DFT results

compound  symmetry  case  method  remark  result
Al₅IrTi  P4/mmm  neutral missing Al atom (12-fold site), relative to the pure elements, supercell of 28 atoms  hybrid DFT (HSE06)  doubtful: it includes the strain energy of another functional's geometry  ΔE_f 1.70 eV
Nb₂Na₂Se₃S(112̄0) surface  P3m1  5.2 Å thin film  DFT (r2SCAN)  -  surface formation energy 0.89 J m⁻²
Ni₄Ca₂PAs₃  P4̄m2  S atom occupying a P lattice site, site fraction 1/4  DFT (LDA)  doubtful: it includes the strain energy of another functional's geometry  substitution energy E_sub -0.22 eV
TaPtS2Se2  P3m1  -  r2SCAN+rVV10  -  density of electronic states g(E) within roughly 0.4 eV on either side of the Fermi level 0.293 states/eV per atom